First-principles data

* (010)-oriented MgCdZnO3 surface (Cm), 8.3 Å thin film: PBEsol conduction band minimum below the vacuum level 4.35 eV
* (110)-oriented ordered Si0.5Ge0.5O2 surface (C2221), 10.0 Å thin film: PBE (remark: doubtful: the cells may differ in a second way, such as a distortion that only some of them made, so their differences needn't come from the stated change) conduction band minimum below the vacuum level 4.44 eV
* (100)-oriented In2GaNAs2 surface (Imm2), 7.8 Å thin film: WC conduction band minimum below the vacuum level 4.14 eV
* (110)-oriented Cd2Sn3O8 surface (C2/m), 10.9 Å thin film: PBE0@PBE conduction band minimum below the vacuum level 5.11 eV
* ordered BiSbSe1.5S1.5, two-dimensional structure: LDA conduction band minimum below the vacuum level 5.55 eV
* (11-20)-oriented ordered Hg0.5Zn0.5Se surface (P3m1), 4.1 Å thin film: PBEsol conduction band minimum below the vacuum level 3.82 eV
* (11-20)-oriented ilmenite-type ZnTiO3 surface (R-3), 10.1 Å thin film: PBEsol conduction band minimum below the vacuum level 4.45 eV
* (100)-oriented Al3PAs2 surface (I-4m2), 4.0 Å thin film: revPBE conduction band minimum below the vacuum level 3.56 eV
* ordered Sn0.5Ge0.5Se0.25S1.75, two-dimensional structure: LAK (remark: doubtful) conduction band minimum below the vacuum level 5.43 eV
* InBr3 (C2/m), two-dimensional structure, number of layers: 2: LAK conduction band minimum below the vacuum level 3.99 eV
* GaAl4P5 (R3m), (11-20) surface, 5.8 Å film: SCAN conduction band minimum below the vacuum level 5.13 eV
* (11-20)-oriented ordered ZnS0.5Se0.5 surface (R3m), 3.9 Å thin film: HSE06@PBE conduction band minimum below the vacuum level 2.98 eV
* (001)-oriented scheelite-type CaMoO4 surface, 11.6 Å thin film: PBEsol conduction band minimum below the vacuum level 4.24 eV
* (110)-oriented AgTaS3 surface (Cmcm), 6.6 Å thin film: PBE conduction band minimum below the vacuum level 4.97 eV
* (100)-oriented In2GaAs3 surface (I-4m2), 8.4 Å thin film: PBE conduction band minimum below the vacuum level 3.98 eV
* (11-20)-oriented AlVC2 surface (R3m), 4.9 Å thin film: PBEsol conduction band minimum below the vacuum level 4.03 eV
* alpha-As2Te3, two-dimensional structure, 1-layer slab: r²SCAN conduction band minimum below the vacuum level 4.14 eV
* (11-20)-oriented ordered In0.5Al0.5Sb surface (P3m1), 4.5 Å thin film: PBEsol conduction band minimum below the vacuum level 3.79 eV
* ordered In0.5Ga0.5S (P3m1), two-dimensional structure, number of layers: 3: PBE+D3(BJ) (remark: doubtful) conduction band minimum below the vacuum level 4.40 eV
* Cd4SSeTe2 (Cm), (010) surface, 6.6 Å film: PBE conduction band minimum below the vacuum level 3.87 eV
* Ga2TeS (R3m), sheet, 4 layers: SCAN (remark: doubtful) conduction band minimum below the vacuum level 5.71 eV
* CdTe, (10-10) film, about 12 Å thick, with S for the outermost Te: PBEsol+D3(BJ) conduction band minimum below the vacuum level 4.69 eV
* (11-20)-oriented wurtzite GaAs surface, 12.0 Å thin film: PBE conduction band minimum below the vacuum level 3.84 eV; vs lab value: GaAs (F-43m): electron affinity 4.07 eV (p-type)
* (001)-oriented cubic CsO4Cl surface, 8.1 Å thin film: PBE conduction band minimum below the vacuum level 1.70 eV